am-InGaZnO4, O atom (bonded to 2 In and 2 Zn at 1.99 to 2.20 Å), defect-free, quenched sample 2 by LAK on r2SCAN geometries (remark: such values missed their lab check; a learned potential made the glass) -> ¹⁷O NMR quadrupolar coupling parameter C_Q 2.87 MHz
F-substituted α-Al2O3(0001) (initially bare, 2.9 O replaced per nm², 2 F per replaced O), 1.37 nm² cell by r2SCAN+rVV10 -> number of cleaved back bonds in the supercell 0.0
gaseous CoCp(C2Me2)(CO), C2Me2: 2-butyne by PBE0-D3(BJ) -> total dipole moment 1.68 D, highest occupied molecular orbital (HOMO) energy -5.77 eV, computed frontier orbital energy gap 5.29 eV, zero-point energy (ZPE) 472.2 kJ/mol, S⦵(298 K) 465 J/(mol K), strongest infrared absorption peak, harmonic wavenumber 2091 1/cm
HfZrO4 [Pc], defect pair of interstitial H and C on the O site (H_i–C_O), polar orthorhombic phase, Hf and Zr in alternate (001) planes, charge +3, at a 3-fold site of O, C1 symmetry, atom: the defect's C, with 1 H, 2 O, 1 Hf and 2 Zr as neighbours by r2SCAN (remark: the structure may be metastable in r2SCAN) -> largest principal self-force constant with all other atoms frozen 46.0 eV/Å², intermediate principal value of the onsite force-constant tensor Φii (all other atoms clamped) 29.4 eV/Å², lowest eigenvalue of the single-atom Hessian (all other atoms frozen) 24.3 eV/Å²
missing O atom near the interface of an Al2O3 film on GaN(0001), 1.1 Å into the amorphous Al2O3 from interface 1, the Ga face, (0001), of GaN against Al2O3, at a site bonded to 2 Al + 1 Ga by HISS (remark: one site in one model; a metastable level in HSE06; includes a wider rearrangement of the stack; not converged with the cell's size; the same calculation in HSE06 missed its lab check) -> +1/0 trap level above the GaN valence band edge 3.04 eV
the gas-phase dissociative ionization e⁻ + AlCl(NEtMe) → AlCl⁺ + NEtMe + 2 e⁻ by r2SCAN-D4//ωB97X-D3(BJ) (remark: not checked against measurements) -> thermochemical threshold at 0 K 10.97 eV
bare W(110) versus amorphous Si3N4 with 4.3 NH2 and 4.3 NH per nm², initial uptake of HfCl4 after the inhibitor trichloro(propyl)silane (100 Pa; a layer with a one-molecule gap in each cell wherever it stays), precursor at 10 Pa by transition-state theory on optB88-vdW//r2SCAN+rVV10 (no better than guessing on published processes) (remark: r2SCAN+rVV10 missed its lab check on sticking probabilities; first steps on ideal surfaces, not a film's selectivity; one patch of a glass that a learned potential made; the slab has a lower form; this approach missed its lab check on selectivity; uptake on W(110) is rough) -> log10 of the ratio of the uptake rate on W(110) to that on Si3N4 at 150 °C 17.0, log10 of the ratio of the uptake rate on W(110) to that on Si3N4 at 250 °C 14.8
methylated amorphous SiO2 (a model of SiOCH), with 2.8 Si-CH3 and 1.4 OH per nm², reaction O-H* + Ru(tmm)(CO)3 → O-Ru(CO)3(tmm·H)* (Ru(tmm)(CO)3 = tricarbonyl(trimethylenemethane)ruthenium), 1.45 nm² cell, gas at 10 Pa by transition-state theory on rev-vdW-DF2//r2SCAN+rVV10 (remark: this method missed its lab check on sticking probabilities; one patch of a glass that a learned potential made; the product can fall back, so it assumes a further step that takes 1 s; the saddle may be that of another motion; the slab may have a lower form) -> log10 of net reaction events per site per second at 150 °C, disregarding competing reactions -7.1, log10 of net reaction events per site per second at 250 °C, disregarding competing reactions -8.1, log10 of net reaction events per site per second at 350 °C, disregarding competing reactions -9.0, log10 of net reaction events per site per second at 450 °C, disregarding competing reactions -9.7
ferroelectric orthorhombic (Pca2_1) ZrO2 with 3.12% uncompensated oxygen vacancies (per O site), (001) film at -2% biaxial strain, Zr32O62 cell by r2SCAN+rVV10 (remark: not checked against measurements) -> a-axis lattice constant 5.163 Å, lattice parameter b 4.962 Å, lattice parameter c 5.135 Å
NaCl-type AlN with Gd substituting 16.7% of the cations, stress-free, one quasi-random Al40Gd8N48 cell by r2SCAN+rVV10 -> average QTAIM atomic charge of Al 2.51 e, average QTAIM atomic charge of Gd 1.89 e, average QTAIM atomic charge of N -2.41 e
surface reaction CH3CH2CH2_ads → CH3CH2CH_ads + H_ads on Al3Sc(111), Al/Sc termination by r2SCAN+rVV10//rev-vdW-DF2 (remark: the same calculation in rev-vdW-DF2 missed its lab check) -> activation energy (Ea) relative to the adsorbed reactant state 0.96 eV
HfF3⁻ formation through loss of neutral NH3 in DEA to gaseous HfF3(NH3) by r2SCAN-D4//ωB97X-D3(BJ) (remark: not checked against measurements) -> thermochemical threshold at 0 K -0.11 eV